Simulation summary

Crystal & Symmetry & Case & Method & Remark & Result & expt. \\
\hline
rhombohedral MgPb3S2Se2(11-20) surface & R3m, no. 160 & 10.3 Å film & DFT (PBEsol) & - & electron affinity 3.92 eV & - \\
tetragonal MgB2S4 & I4/m, no. 87 & - & hybrid DFT (HSE06) & - & lattice constant a 6.875 Å; lattice constant c 5.186 Å; density 2.360 g/cm³; mean distance to the nearest neighbour 2.014 Å; shortest distance between two atoms 1.924 Å & - \\
monoclinic Mo6MnTe6 & C2/m, no. 12 & neutral Te on the Mo site (site 2 of 3), 26-atom cell & hybrid DFT (HSE06) & not the ground state & density of states within about 0.4 eV of the Fermi level 0.191 states/eV per atom; spin polarisation near the Fermi level 12.11 %; net spin moment of the cell 8.005 μB; largest spin moment on one atom 4.582 μB & - \\
orthorhombic Ba2CuO3 & Immm, no. 71 & Y-for-Ba substitution, 10% Y & DFT (r2SCAN) & - & lattice constant a 3.701 Å; lattice constant b 4.040 Å; lattice constant c 13.38 Å; mean distance from the doped site to its 7 nearest neighbours 2.437 Å; change in volume per atom -2.042 % & - \\
rhombohedral Cs4MgAsP & R3m, no. 160 & - & hybrid DFT (HSE06) & - & bulk modulus 12 GPa & - \\
monoclinic ScAlN2 & P2/m, no. 10 & neutral N monovacancy (site 2 of 4), 48-atom cell, from the pure elements & PET-OMAD-S (machine-learned potential) & - & formation energy 3.89 eV & - \\
orthorhombic RuAl6 & Cmcm, no. 63 & Pb-for-Al substitution (site 3 of 3), 1 in 24 & OFR2 & doubtful: it includes the strain energy of another functional's geometry & substitution energy 1.86 eV & - \\
MgGaAlO4 & Cm & - & DFT (r2SCAN) & - & lattice constant a 10.03 Å; lattice constant b 5.802 Å; lattice constant c 5.802 Å & - \\
Ti2TaC2N & P-3m1 & - & DFT (PBEsol) & - & density of states within about 0.2 eV of the Fermi level 0.343 states/eV per atom & - \\
Nb3Si2 & P4/mbm & (100) surface, 13.4 Å film & DFT (r2SCAN) & - & mean distance to the nearest neighbour 2.533 Å; distance between the film's outermost nuclei 11.93 Å; shortest distance between two atoms 2.420 Å & - \\
tetragonal NbW8 & I4/mmm, no. 139 & - & hybrid DFT (HSE06) & - & density of states within about 0.2 eV of the Fermi level 0.317 states/eV per atom & - \\
orthorhombic ErSeI & Pmmn, no. 59 & - & rVV10 & not the ground state & net magnetic moment 0.97 μB/atom & - \\
trigonal Pd4SeS7 & P3m1, no. 156 & - & PET-OMat-S (machine-learned potential) & doubtful: it includes the strain energy of another functional's geometry & formation energy -0.18 eV/atom & - \\
Hf3VS2Se6 & Cm & neutral S vacancy (next to 1 Hf and 2 V), 36-atom cell & r2SCAN+D3(BJ) & - & mean outward shift of the defect site's first shell of neighbours 0.446 Å; largest shift of a host atom 0.472 Å & - \\
tetragonal MgNiN & P4/mmm, no. 123 & - & PET-OMat-S (machine-learned potential) & - & shear modulus (Hill average) 59.77 GPa; Young's modulus (Hill average) 155.7 GPa; elastic constant C11 164.4 GPa; elastic constant C12 77.63 GPa; elastic constant C13 72.53 GPa; elastic constant C33 546.0 GPa & - \\
trigonal SnSi3 & P3m1, no. 156 & neutral Si monovacancy (site 5 of 9), 48-atom cell, Si-rich & hybrid DFT (HSE06) & doubtful: it includes the strain energy of another functional's geometry & formation energy 1.83 eV & - \\
monoclinic WMo2Se4Te2 & Cm, no. 8 & nanosheet, 1 layer & HSE06+D3(BJ) & doubtful & ionization energy 5.77 eV & - \\
rhombohedral Mg3Zn5O8 & R3m, no. 160 & Y-for-Mg substitution (site 3 of 3), 1 in 9 & r2SCAN+SOC & - & substitution energy 0.01 eV & - \\
trigonal HgZn5Se3Te3 & P3m1, no. 156 & P-for-Se substitution (site 2 of 3), 1 in 12 & DFT (r2SCAN) & - & computed widest gap near the Fermi level 0.933 eV; computed gap between filled and empty levels 0.000 eV & - \\
tetragonal Mo5Al3 & I4/mcm, no. 140 & - & PET-MAD-S 1.6 (machine-learned potential) & - & volume 15.2 Å³/atom & - \\
HgTl4S2 & P-1 & (100) surface, 15.5 Å film & HISS+SOC & - & electron affinity 3.31 eV & - \\
tetragonal RhPt2 & I4/mmm, no. 139 & Pd-for-Rh substitution, 1 in 9 & DFT (r2SCAN) & - & density of states within about 0.4 eV of the Fermi level 1.515 states/eV per atom & - \\
tetragonal ZnGa2Se2S2 & P-42m, no. 111 & - & DFT (r2SCAN) & - & computed band gap 1.85 eV & - \\
tetragonal SrCu2SiS4(100) surface & I-42m, no. 121 & 15.3 Å film & r2SCAN+SOC & doubtful: it includes the strain energy of another functional's geometry & surface energy 0.45 J/m2 & - \\
Cu2FeAlO4 & P-3m1 & (10-10) surface, 12.2 Å film & DFT (PBEsol) & doubtful: the run may have ended in a false, metastable or unconverged electronic or spin state & net magnetic moment 0.23 μB/atom & - \\
Sn4Si3Ge5 & Cm & - & hybrid DFT (HSE06) & - & formation energy 0.10 eV/atom & - \\
rhombohedral Na2PtI6 & R-3, no. 148 & - & r2SCAN+D3(BJ) & - & formation energy -1.00 eV/atom & - \\
tetragonal ZrIrRhIn & I-4m2, no. 119 & Co-for-Ir substitution, 1 in 8 & DFT (r2SCAN) & - & substitution energy 1.36 eV & - \\
hexagonal Y2CuAs2(11-20) surface & P63/mmc, no. 194 & 8.1 Å film & hybrid DFT (HSE06) & - & density of states within about 0.2 eV of the Fermi level 0.441 states/eV per atom & - \\
hexagonal Zr5Sb3P & P63/mcm, no. 193 & neutral P monovacancy, 36-atom cell, from the pure elements & PET-OMAD-S (machine-learned potential) & - & formation energy 2.02 eV & - \\
ZrTiAg & P4/nmm & - & DFT (r2SCAN) & - & volume 19.1 Å³/atom & - \\
tetragonal TbRh2Ge2 & I4/mmm, no. 139 & - & DFT (PBEsol) & - & lattice constant a 4.085 Å; lattice constant c 10.27 Å; density 9.888 g/cm³; mean distance to the nearest neighbour 2.574 Å; shortest distance between two atoms 2.430 Å & a = 4.118, c = 10.28 Å (CeAl2Ga2 type) \\